First-principles data

In7Rh4Y3 (P-1), In_{i}^0, 28-atom cell by HSE06 → average DOS within approximately ±0.4 eV of the Fermi level 0.395 states/eV per atom
Ba3Au8Sn3 (C2/m), Cu substituting for Au (8-fold site), 12.5% Cu by PBEsol → average DOS within approximately ±0.4 eV of the Fermi level 0.419 states/eV per atom
C7Hf3Ti4 (R-3m), Ta_{Hf} (site 2 of 2), 11.1% Ta by r2SCAN → average DOS within approximately ±0.4 eV of the Fermi level 0.135 states/eV per atom
HfMoSb (I4/mmm) by optB88-vdW → average DOS within approximately ±0.4 eV of the Fermi level 0.352 states/eV per atom
Hf3N5Ti2 (I4/mmm) by r2SCAN → average DOS within approximately ±0.4 eV of the Fermi level 0.390 states/eV per atom
C2Hf4Si (P2_1/m), V_{Hf}^0 (16-fold site), 28-atom cell by r2SCAN → average DOS within approximately ±0.4 eV of the Fermi level 0.414 states/eV per atom
Pt2SnSr5 (Fmmm), Zn_{Pt}, 1 in 8 by PBEsol → average DOS within approximately ±0.4 eV of the Fermi level 0.594 states/eV per atom
Bi6O12Ta (R-3) by r2SCAN+SOC (remark: doubtful: the cell's symmetry or starting geometry may have kept it from a lower structure) → average DOS within approximately ±0.4 eV of the Fermi level 0.384 states/eV per atom
Fe8Mg3Nb (Cm), Cu_{Fe} (site 3 of 4), 1 in 24 by HSE06 → average DOS within approximately ±0.4 eV of the Fermi level 0.435 states/eV per atom, electron spin polarization in an energy window around E_F -14.50 %, total spin magnetic moment of the cell 58.35 Bohr magnetons, largest local magnetic moment (spin contribution) 3.151 Bohr magnetons
AuMg2 (Pnma), V_{Mg}^0 (site 1 of 2), 24-atom cell by WC → average DOS within approximately ±0.4 eV of the Fermi level 0.334 states/eV per atom
C4TaTi7 (R3m), V_{C}^0 (next to 6 Ti), 24-atom cell by r2SCAN+SOC → average DOS within approximately ±0.4 eV of the Fermi level 0.685 states/eV per atom
Co5Ir7 (Cmmm) by r2SCAN → average DOS within approximately ±0.4 eV of the Fermi level 1.114 states/eV per atom, electron spin polarization in an energy window around E_F -17.40 %, isotropic shear modulus μ (Hill approximation) 120.6 GPa, Young's modulus (Voigt–Reuss–Hill average) 316.8 GPa, largest local magnetic moment (spin contribution) 1.966 Bohr magnetons, Poisson's ratio from the Hill-averaged bulk and shear moduli 0.314
Al7Ga5 (C2/m), V_{Al}^0 (next to 8 Al and 4 Ga), 36-atom cell by HSE12s → average DOS within approximately ±0.4 eV of the Fermi level 0.334 states/eV per atom
UNCl (P4/nmm), O substituting for N, 1 in 8 by OFR2 (remark: doubtful) → average DOS within approximately ±0.4 eV of the Fermi level 0.966 states/eV per atom, electron spin polarization in an energy window around E_F 97.69 %
S5TaTe3W3 (Pm), P_{S} (site 2 of 5), 1 in 10 by optB88-vdW → average DOS within approximately ±0.4 eV of the Fermi level 0.371 states/eV per atom
PdPt14W (P4/mmm), V_{Pt}^0 (site 4 of 5), 32-atom cell by optB86b-vdW → average DOS within approximately ±0.4 eV of the Fermi level 1.173 states/eV per atom
AlB2-type scandium diboride, Pb_{Sc}, 4.17% Pb by HSE06 → average DOS within approximately ±0.4 eV of the Fermi level 0.221 states/eV per atom
AgCuNiSn (R-3m), V_{Ni}^0, 32-atom cell by HSEsol → average DOS within approximately ±0.4 eV of the Fermi level 0.306 states/eV per atom
InPdU (P-62m) by HSE06 → average DOS within approximately ±0.4 eV of the Fermi level 0.475 states/eV per atom, electron spin polarization in an energy window around E_F 10.83 %, largest local magnetic moment (spin contribution) 2.069 Bohr magnetons; vs experiment: ordered moment = 1.5 μB (ZrNiAl type, single crystal, for U, square-up +-++- structure below 8.5 K, neutron diffraction)
Hf3In3Rh2 (P31m), Rh_{Hf}^0, 48-atom cell by r2SCAN-L → average DOS within approximately ±0.4 eV of the Fermi level 0.470 states/eV per atom
Pd6SbSc (P4/mmm), As_{Sb}, 1 in 4 by rMS-RPBEl → average DOS within approximately ±0.4 eV of the Fermi level 0.474 states/eV per atom
MoNb2Se8W (P3m1) by r2SCAN → average DOS within approximately ±0.4 eV of the Fermi level 0.379 states/eV per atom
C2Hf2N5Ti5 (C2/m), Hf_{Ti}^0 (site 1 of 3), 42-atom cell by PBEsol → average DOS within approximately ±0.4 eV of the Fermi level 0.326 states/eV per atom
AuNb6Rh (Pm-3), Cd_{Au}, 1 in 4 by r2SCAN+SOC → average DOS within approximately ±0.4 eV of the Fermi level 0.933 states/eV per atom
CoPd2Al3 (P4/mmm) by r2SCAN+rVV10 → average DOS within approximately ±0.4 eV of the Fermi level 0.366 states/eV per atom, electron spin polarization in an energy window around E_F -0.64 %, largest local magnetic moment (spin contribution) 0.778 Bohr magnetons
Al2AsIn2N3 (Pm), Al_{In}^0 (site 2 of 4), 32-atom cell by PBEsol → average DOS within approximately ±0.4 eV of the Fermi level 0.153 states/eV per atom
Hf5Sn3 (P63/mcm), Nb substituting for Hf (8-fold site), 1 in 20 by PBEsol → average DOS within approximately ±0.4 eV of the Fermi level 0.609 states/eV per atom
MoTaTiW (F-43m), Mn_{Mo}, 1 in 8 by PBEsol → average DOS within approximately ±0.4 eV of the Fermi level 1.132 states/eV per atom
Ru2InSn (P4/mmm), neutral In vacancy, 32-atom cell by r2SCAN (remark: doubtful) → average DOS within approximately ±0.4 eV of the Fermi level 0.801 states/eV per atom
Hf4GeC2S (P-6m2), neutral C interstitial, 32-atom cell by r2SCAN → average DOS within approximately ±0.4 eV of the Fermi level 0.248 states/eV per atom
InPd3 (Pm-3m) by HSE06 → average DOS within approximately ±0.4 eV of the Fermi level 0.513 states/eV per atom
Sn4Si4C3Ge5 (P1), Sb substituting for Si (site 1 of 4), 1 in 8 by HSE03 → average DOS within approximately ±0.4 eV of the Fermi level 0.078 states/eV per atom